## N-adsorbed Si-terminated CoSi2(100) surface of the fluorite phase, 1 N atom per cell, 113 Å² surface cell
r2SCAN meta-GGA results
remark: the bare face reconstructs in this cell
mean Si-N nearest-neighbour distance for bonds between added atoms and the substrate: 1.80 Å